Calculated properties

compound	symmetry	case	functional	remark	result
gas-phase formation of NiF2 and HCl from NiClF and HF by protonolysis	-	-	ωB97M-V//ωB97X-D3(BJ)	this method missed its lab check on transition metals' reaction enthalpies	molar reaction enthalpy ΔrH at T = 298 K 46.6 kJ/mol; reaction Gibbs energy ΔrG at 100 °C and 1 bar 48.2 kJ/mol; reaction Gibbs energy ΔrG at 200 °C and 1 bar 48.4 kJ/mol; reaction Gibbs energy ΔrG at 300 °C and 1 bar 48.5 kJ/mol; reaction Gibbs energy ΔrG at 400 °C and 1 bar 48.5 kJ/mol
H-terminated Ge(110) (one H per surface Ge atom)	-	etch step (*Ge)(*GeH)2GeCl + HCl(g) → (*GeH)2GeCl2 + *GeH (HCl breaking the Ge-Ge back bond), 1.36 nm² surface cell	r2SCAN+rVV10	-	final-state length of the newly formed Ge–Cl bond 2.19 Å; final-state length of the newly formed Ge–H bond 1.54 Å
fluorinated β-Ga2O3(010), with 2.9 terminal F and 8.7 bridging F per nm²	-	Cl atom (bonded to 2 Ga of the surface) of reacted SiMe3Cl (split into C3H9Si (on F) and Cl (on Ga)), coverage 0.73 per nm²	r2SCAN+rVV10	the surface is metastable, as it has a lower form; other products may be lower	shortest Cl–Ga_surf bond distance 2.36 Å; distance from Cl to the farthest surface Ga atom bonded to it 2.37 Å; vertical position with respect to the top non-H surface atom prior to adsorption 0.2 Å
otherwise H-covered diamond(001)-2×1	-	reaction PH2* → PH* + H* (decomposition of an adsorbed fragment; the group's H moves to a surface C atom that is bonded to its site) at the two atoms of one dimer (C-PH2 and bare C), 1.01 nm² cell	HSE06-D3(BJ)//r2SCAN+rVV10	not checked against measurements	reaction energy (negative = exothermic) -1.08 eV
the reaction HCl* → Cl* + H* on Al/Cu-terminated θ-CuAl2(101)	-	-	optB88-vdW//rev-vdW-DF2	not checked against measurements	reaction energy with each species adsorbed separately -1.56 eV
gaseous CH2NMe2	-	name: dimethylaminomethyl radical	G0W0@ωB97X-D3(BJ)//ωB97X-D3(BJ)	not checked against measurements	ionization energy of occupied level 1, counted from the highest, degenerate levels grouped 6.4 eV; ionization energy of occupied level 2, counted from the highest, degenerate levels grouped 9.8 eV; ionization energy of occupied level 3, counted from the highest, degenerate levels grouped 11.1 eV; ionization energy of occupied level 4, counted from the highest, degenerate levels grouped 13.4 eV; ionization energy of occupied level 5, counted from the highest, degenerate levels grouped 13.7 eV; ionization energy of occupied level 6, counted from the highest, degenerate levels grouped 13.8 eV
fluorinated m-HfO2(-111) at a coverage of 18.3 F atoms nm⁻²	-	surface Hf atom (bonded to 3 O and 4 F, and to N of the adsorbate; 2.0 Å below the adsorbate-free surface's top heavy atom) beside intact adsorbed HNMe2, coverage 0.76 × 10¹⁴ cm⁻²	HSE06 ΔSCF on r2SCAN+rVV10 geometries	its lab check passed, but had no case like this; the surface is metastable, as it has a lower form; its calibration, in a metal, may not carry over; a bond of the surface opens; less sure for a transition metal in a compound	Hf 4f7/2 core ionization energy (relative to the vacuum level of the surface with no adsorbate, calibrated using one experimental peak) 24.91 eV
AlAs	F-43m	in compression along [110], other stresses relaxed	RPBE	past the first instability in r2SCAN	true stress in compression at 20% strain 20.3 GPa